With r²SCAN+U, we obtain for Li2CoRh2O6 (#12) an energy offset ΔE to the next same-spin valence band of 0.05 eV.